Simulation summary

[r²SCAN] La₃Co₃Sb [P6₃/m], germanium dopant on an antimony site, substituted fraction x = 1/4 (remark: doubtful: the cells may differ in a second way, such as a distortion that only some of them made, so their differences needn't come from the stated change): energy of substitution = 0.9 eV
[PBEsol] scheelite-type scandium vanadate [I4₁/a], palladium dopant on a vanadium site, substituted fraction x = 1/4: energy of substitution = 9.0 eV
[rev-vdW-DF2] Ta₂RuSi₂ [C2/m], aluminum dopant on a silicon site, substituted fraction x = 1/12 (remark: doubtful: it includes the strain energy of another functional's geometry): energy of substitution = 0.8 eV
[LDA] ZrMo₂ Laves phase, vanadium dopant on a zirconium site, substituted fraction x = 1/8 (remark: doubtful: it includes the strain energy of another functional's geometry): energy of substitution = 1.7 eV
[r²SCAN] MgPd3O6 [Cmmm], Na substituting for Mg, 1 in 4: energy of substitution = 3.4 eV
[BEEF-vdW] BaZn₃Ga₄ [P4/mmm], cadmium dopant on a gallium site, substituted fraction x = 1/16 (remark: doubtful: it includes the strain energy of another functional's geometry): energy of substitution = 0.3 eV
[r2SCAN+D3(BJ)] H₆AlO₄Br [C2/c], sulfur dopant on a bromine site, substituted fraction x = 1/4: energy of substitution = 2.9 eV
[SOGGA11] Pt₂B [P6₃/mmc], tantalum dopant on a platinum site, substituted fraction x = 1/16: energy of substitution = -0.7 eV